Calculated properties

crystal; system; method; remark; result
reaction Mo(N(CH3)2)4* → Mo(N(CH3)2)3* + N(CH3)2* on Mo(110) precovered with 11.4 H per nm²; surface cell area 1.75 nm²; harmonic transition-state theory on RPBE//rev-vdW-DF2; "may be too fast, as any rise to the separated fragments isn't counted; the reactant is unbound in this method, so this means little"; "log10 k_fwd (s⁻¹) at 200 °C 7.7; log10 k_fwd (s⁻¹) at 300 °C 8.5; log10 k_fwd (s⁻¹) at 400 °C 9.0"
the reaction BF2* → BF* + F* on Rh(211); -; harmonic transition-state theory on RPBE//rev-vdW-DF2; -; "log10 k_fwd (s⁻¹) at 200 °C 3.0; log10 k_fwd (s⁻¹) at 300 °C 4.7; log10 k_fwd (s⁻¹) at 400 °C 5.9; 300 °C reverse rate constant per site at unit coverages, log10(k/s⁻¹) 4.0"
Ir(CH3NC(CH3)NCH2)* → Ir* + CH3NC(CH3)NCH2* on Ir(111); -; harmonic transition-state theory on r2SCAN+rVV10//rev-vdW-DF2; the same calculation in rev-vdW-DF2 missed its lab check on barriers; "log10 k_fwd (s⁻¹) at 200 °C 2.3; log10 k_fwd (s⁻¹) at 300 °C 4.0; log10 k_fwd (s⁻¹) at 400 °C 5.1; 300 °C reverse rate constant per site at unit coverages, log10(k/s⁻¹) 5.1"
NO* → N* + O* on hexagonal MoSi2(10-11) (Si-terminated); -; harmonic transition-state theory on rev-vdW-DF2; this method missed its lab check on barriers; "log10 k_fwd (s⁻¹) at 200 °C 12.4; log10 k_fwd (s⁻¹) at 300 °C 12.5; log10 k_fwd (s⁻¹) at 400 °C 12.6; 300 °C reverse rate constant per site at unit coverages, log10(k/s⁻¹) -8.5"
CH2C(C)O* → CH2* + CCO* on Ru(0001); -; harmonic transition-state theory on r2SCAN+rVV10//rev-vdW-DF2; the same calculation in rev-vdW-DF2 missed its lab check on barriers; "log10 k_fwd (s⁻¹) at 200 °C 7.9; log10 k_fwd (s⁻¹) at 300 °C 9.0; log10 k_fwd (s⁻¹) at 400 °C 9.7; 300 °C reverse rate constant per site at unit coverages, log10(k/s⁻¹) 4.6"
reaction Ni(EtCp)* + H* → Ni* + EtCpH* on Ni(111); EtCpH: 1-ethylcyclopentadiene; harmonic transition-state theory on RPBE//rev-vdW-DF2; only an estimate, as no saddle converged; "200 °C forward rate constant per site at unit coverages, log10(k/s⁻¹) -8.8; 300 °C forward rate constant per site at unit coverages, log10(k/s⁻¹) -4.9; 400 °C forward rate constant per site at unit coverages, log10(k/s⁻¹) -2.3; 300 °C reverse rate constant per site at unit coverages, log10(k/s⁻¹) 8.8"
dissociation of adsorbed CHC to adsorbed CH and C on the Si termination of IrSi(011) (cell with b < a < c); -; harmonic transition-state theory on rev-vdW-DF2; "this method missed its lab check on barriers; the barrier may be too low, as DFT didn't follow the whole path"; "log10 k_fwd (s⁻¹) at 200 °C -12.4; log10 k_fwd (s⁻¹) at 300 °C -7.9; log10 k_fwd (s⁻¹) at 400 °C -4.7; 300 °C reverse rate constant per site at unit coverages, log10(k/s⁻¹) 5.0"
surface reaction SiF2I* → SiFI* + F* on the Si-terminated MnP-type RhSi(011) surface (axes b < a < c); -; harmonic transition-state theory on optB88-vdW//rev-vdW-DF2; the same calculation in rev-vdW-DF2 missed its lab check on barriers; "log10 k_fwd (s⁻¹) at 200 °C 9.5; log10 k_fwd (s⁻¹) at 300 °C 10.0; log10 k_fwd (s⁻¹) at 400 °C 10.4; 300 °C reverse rate constant per site at unit coverages, log10(k/s⁻¹) 6.8"